First-principles data

With r²SCAN+rVV10, we obtain for trigonal InGeCrF6 in P3 (+1.5% uniaxial strain along [11-20], other dimensions held) a magnetic moment of 0.33 μB per atom.

With r²SCAN+D3(BJ), we obtain for rhombohedral P2SSe2 in R-3m an average electron effective mass of 0.13 m0.